Task: estimate the DFT (r2SCAN) result for Co₃CuNi₄ [P4/mmm].
Answer: net magnetic moment μ 1.0 μ_B/atom